Calculated properties

DFT (PBE) gives Na3AsS3 [R3c] an incompressibility of 17 GPa.
r2SCAN+rVV10 predicts that β-KTe has an incompressibility of 15 GPa.